1. SrCaO2 (I41/amd, no. 141): r2SCAN calculated density 4.27 g cm⁻³, energy relative to competing phases 35 meV atom⁻¹, atomization energy per atom 5.45 eV/atom
2. Al15BC8S8 (C2, no. 5): r2SCANh calculated density 2.67 g cm⁻³, energy relative to competing phases 36 meV atom⁻¹
3. NaTbSe4 (P4/nbm, no. 125): r2SCAN calculated density 5.67 g cm⁻³, energy relative to competing phases 39 meV atom⁻¹
4. DyCdIn (P-62m, no. 189): r2SCAN calculated density 8.75 g cm⁻³, energy relative to competing phases -36 meV atom⁻¹, density of states at the Fermi level 0.13 per eV per atom
5. Zr2PtSi2 (Immm, no. 71): r2SCAN calculated density 8.51 g cm⁻³, energy relative to competing phases 34 meV atom⁻¹, atomization energy per atom 6.37 eV/atom, density of states at the Fermi level 0.48 per eV per atom
6. HfZr5N5 (C2/m, no. 12): PBEsol calculated density 8.31 g cm⁻³, energy relative to competing phases 9 meV atom⁻¹, density of states at the Fermi level 0.40 per eV per atom
7. Zr7WN8 (Fm-3m, no. 225): r2SCAN+rVV10 calculated density 8.29 g cm⁻³, energy relative to competing phases 85 meV atom⁻¹, atomization energy per atom 7.30 eV/atom, density of states at the Fermi level 0.37 per eV per atom
8. TaNbO2N2 (C2/m): r2SCAN calculated density 6.84 g cm⁻³, energy relative to competing phases 42 meV atom⁻¹, atomization energy per atom 6.96 eV/atom
9. Nd2Hf2O7 (Fd-3m, no. 227): r2SCAN calculated density 8.28 g cm⁻³, energy relative to competing phases -64 meV atom⁻¹ [measured: density 8.38 g/cm³]
10. V6Fe7 (R-3m, no. 166): r2SCAN calculated density 7.22 g cm⁻³, energy relative to competing phases 126 meV atom⁻¹, atomization energy per atom 4.66 eV/atom, density of states at the Fermi level 0.86 per eV per atom
11. Ti2Ge (P-62m, no. 189): r2SCAN calculated density 5.74 g cm⁻³, energy relative to competing phases -4 meV atom⁻¹, atomization energy per atom 5.09 eV/atom, density of states at the Fermi level 0.54 per eV per atom
12. Zn3WN4 (Pmn21, no. 31): r2SCAN+rVV10 calculated density 7.48 g cm⁻³, energy relative to competing phases -172 meV atom⁻¹, atomization energy per atom 4.52 eV/atom